First-principles data

HSE06 hybrid DFT run on tetragonal ZrSiO4 (I41/amd, no. 141), In-on-Si substitution (In_Si) (remark: this charge state isn't settled) finished: closest indium–oxygen distance, charge state -3 = 2.06 Å, In displacement from the ideal lattice site, charge state -3 = 0.71 Å